formula	case	functional	remark	result
Si(100)-(2×1), with one H on each dimer atom	surface Si atom (bonded to 3 Si, and to Hf of the adsorbate; level with the adsorbate-free surface's top heavy atom) beside the adsorbed product of the step Si-H* + HfCl4 → Si-HfCl3* + HCl, coverage 0.85 per nm²	r2SCAN on r2SCAN+rVV10 geometries	the product may have lower forms	ground-state Bader charge of Si -0.31 e; Bader charge of Si with the core hole (hole charge included) -1.41 e
Si dangling bond with two C back-bonds and one N back-bond near the nitridated SiO2/4H-SiC(11-20) interface	0.6 Å into the 4H-SiC from interface 1, total charge 0, reaction: Si-H + H2O → Si-OH + H2	hybrid DFT (HSE06)	one path at one site in one model; not checked against measurements	energy of the initial state with respect to a lone neutral passivated site and a free H2O molecule 0.55 eV; transition-state energy ETS referenced to the isolated neutral passivated dangling bond and H2O(g) 1.65 eV; E_final − [E(isolated neutral passivated site) + E(H2O, gas)] 0.21 eV